Calculated properties

crystal	system	functional	remark	transition level above valence band of 4H-SiC (+3/+2) [eV]	transition level above valence band of 4H-SiC (+3/+1) [eV]	transition level above valence band of 4H-SiC (+2/+1) [eV]
an O vacancy with added H near the interface of SiO2 on the polar faces of 4H-SiC (model 3)	0.8 Å into the amorphous SiO2 from interface 1, the Si face, (0001), of 4H-SiC against SiO2	TASK	one site in one model; one charge is only metastable; the passivant doesn't stay bonded at the defect; the same calculation in HSE06 missed its lab check	-0.96	-1.40	-1.84